At the HSE06+SOC level, the InAs–AlSb0.8125As0.1875 heterointerface, pseudomorphic on InAs(001) shows a CBO (AlSb0.8125As0.1875 − InAs) of 1.29 eV, a VBO (InAs − AlSb0.8125As0.1875) of -0.116 eV, a calculated Eg(InAs) of 0.300 eV and a calculated Eg(AlAs0.1875Sb0.8125) of 1.47 eV.
According to r2SCAN+rVV10, Pd (111) in contact with wolframite-structured MgWO4 (010) has an interfacial separation of 2.19 Å.